Simulation summary

PET-OMat-S (machine-learned potential) gives Cr₂Ru₃Ir₃ (Fmmm, no. 69) a polycrystalline shear modulus in the Voigt-Reuss-Hill approximation of 170.3 GPa, a polycrystalline Young's modulus (Hill) of 418.5 GPa, a largest normal-mode wavenumber at the simulation cell's Brillouin-zone center of 231.7 cm⁻¹, an isotropic Poisson ratio (VRH) of 0.229, a longitudinal sound speed in the polycrystalline material of 5.686 km/s and a v_t (polycrystal) of 3.373 km/s.
DFT-PBEsol gives La₂PdCuGe₂ (P6̄m2, no. 187) (under uniaxial strain of +1.6% in the [11̄00] direction) (remark: without LO-TO splitting) a highest-frequency Γ mode without LO–TO splitting of 228 cm⁻¹.
DFT-HSE06 predicts that SrAgZnAl₂ (Imm2, no. 44) has a density of states within about 0.2 eV of the Fermi energy of 0.395 states/eV per atom.
DFT-r2SCAN gives CdZn₃SeTe₃ (R3m, no. 160) an ε(0) of 10.4.
optB86b-vdW predicts that Zr₃Mg (Pmmm, no. 47) has a density of states within about 0.2 eV of the Fermi energy of 1.050 states/eV per atom.
DFT-r2SCAN predicts that arsenopyrite-type FeAsTe (under uniaxial strain of -1% in the [010] direction) has a lowest zone-centre optic mode frequency (negative when imaginary) of 103.3 cm⁻¹.
EAM (force field) gives Mo₃Cu (Pm3̄n, no. 223) a lowest zone-centre optic mode frequency (negative when imaginary) of 141.7 cm⁻¹.
PET-OMAD-S (machine-learned potential) gives SnHgS₂ (P3m1, no. 156) (+1.5% strain along the [112̄0] axis, no transverse cell relaxation) (remark: doubtful: it relaxed to a cell whose proportions differ from the given one's by over 8%; without LO-TO splitting) a highest-frequency Γ mode without LO–TO splitting of 336 cm⁻¹.
DFT (LDA) gives HfMoSe₃Te (P3m1, no. 156) a density of states within about 0.2 eV of the Fermi energy of 0.338 states/eV per atom.
DFT-r2SCAN gives Lu₂TiNbGe₂ (P4̄m2, no. 115) a ΔH_f of -0.76 eV per atom.
EAM (force field) predicts that TiPd₅ (Cmmm, no. 65) has a polycrystalline shear modulus in the Voigt-Reuss-Hill approximation of 37.30 GPa, a polycrystalline Young's modulus (Hill) of 103.7 GPa, an isotropic Poisson ratio (VRH) of 0.390, a longitudinal sound speed in the polycrystalline material of 4.445 km/s, a v_t (polycrystal) of 1.891 km/s and a Debye temperature from elastic constants of 255.9 K.
DFT-HSE06 gives CaLaAlSi (Amm2, no. 38) a calculated E_g of 0.00 eV.
DFT-PBEsol gives TiW₂C₂ (Immm, no. 71) a lowest zone-centre optic mode frequency (negative when imaginary) of 159.1 cm⁻¹, an electron-phonon mass enhancement parameter λ of 0.410 and a mean free path of electrons at room temperature of 6.524 nm.
DFT-r2SCAN gives Pt₆InSi (P4/mmm, no. 123) a density of states within about 0.2 eV of the Fermi energy of 0.493 states/eV per atom.
bond-order (force field) gives zinc blende ZnTe (under uniaxial strain of +2.4% in the [001] direction) an energy relative to the unstrained structure of 2.054 meV atom⁻¹ and a σ_uniaxial (tensile > 0) of 1.019 GPa.
HSEsol predicts that TaMoN2 (Cmc21) has a calculated E_g of 0.00 eV.